With r2SCAN meta-GGA, we obtain for ZrTiMn2Co2 (Imm2) (1 + 1 superlattice) (remark: doubtful: it relaxed to a cell whose proportions differ from the given one's by over 8%) a formation energy of -0.28 eV/atom.
Calculations on L12 CrPt3 with DFT-LDA yield a formation energy of -0.19 eV/atom.
With SevenNet-0 (machine-learned potential), we obtain for Sc3GeS2 (Immm) a formation energy of -1.57 eV/atom.
With revTPSS, we obtain for CdSSe2 (C2/m) (remark: doubtful: it includes the strain energy of another functional's geometry) a formation energy of -0.03 eV/atom.
With HSE06 hybrid DFT, we obtain for SrSbO2Cl (P21/m) a formation energy of -2.15 eV/atom.
Calculations on Ti2CdAu (Pmm2) (superlattice with a 3 + 3 repeat) with BLYP (remark: doubtful: it includes the strain energy of another functional's geometry) yield a formation energy of -0.18 eV/atom.
Calculations on LuScSe4 (P4/nmm) (superlattice with a 4 + 4 repeat) with r2SCAN meta-GGA yield a formation energy of -1.54 eV/atom.
With DFT (PBEsol), we obtain for Mg3ZnSe2Te2 (Pmm2) a formation energy of -0.87 eV/atom.
Calculations on Sr2Rh (Fm-3m) with MS-B86bl (remark: doubtful: it includes the strain energy of another functional's geometry) yield a formation energy of 0.04 eV/atom.
With HSE06 hybrid DFT, we obtain for AgPN2 (I-42d) (remark: doubtful: two programs disagree under PBEsol) a formation energy of -0.17 eV/atom.
Calculations on Ru3AsP (P3m1) (superlattice with a 1 + 1 repeat) with RPA@r2SCAN yield a formation energy of -0.25 eV/atom.
Calculations on Ag2AlGaS4 (P2221) (superlattice with a 2 + 2 repeat) with HSE06 hybrid DFT yield a formation energy of -0.76 eV/atom.
Calculations on Ag2Pt (P-3m1) with HSE06 hybrid DFT (remark: doubtful: it includes the strain energy of another functional's geometry) yield a formation energy of -0.07 eV/atom.
With HSE06 hybrid DFT, we obtain for HfNi4Ag (F-43m) a formation energy of -0.24 eV/atom.
With PET-OMat-S (machine-learned potential), we obtain for La2Ce2Au3Ga (Pmm2) (superlattice with a 1 + 1 repeat) a formation energy of -0.67 eV/atom.
As measured, Ni3Ge (Pm-3m) has a formation enthalpy of -117 kJ/mol. Calculations on L12 Ni3Ge (Pm-3m) with LAK yield a formation energy of -0.16 eV/atom.
Calculations on Li2Lu2Pd2SiGe (R3m) (superlattice with a 2 + 2 repeat) with DFT (PBEsol) yield a formation energy of -0.74 eV/atom.
With r2SCAN meta-GGA, we obtain for CdHgS2 (R3m) (remark: doubtful) a formation energy of -0.49 eV/atom.
With DFT (PBEsol), we obtain for LaAg2AlIn (I4mm) (1 + 1 superlattice) a formation energy of -0.35 eV/atom.
Calculations on Ag2InGaO4 (P2/m) (superlattice with a 1 + 1 repeat) with HSE06 hybrid DFT yield a formation energy of -1.19 eV/atom.
With r2SCAN meta-GGA, we obtain for GaAlO3 (R3c) a formation energy of -2.73 eV/atom.
Calculations on Ba2ZnHgO4 (P21/m) (superlattice with a 2 + 2 repeat) with r2SCAN meta-GGA yield a formation energy of -1.96 eV/atom.
Calculations on Nb2CoIrSi2 (P-4m2) (1 + 1 superlattice) with PET-OMat-S (machine-learned potential) yield a formation energy of -0.62 eV/atom.
Calculations on Sc2TeS (R3m) with PET-OMAD-S (machine-learned potential) yield a formation energy of -1.65 eV/atom.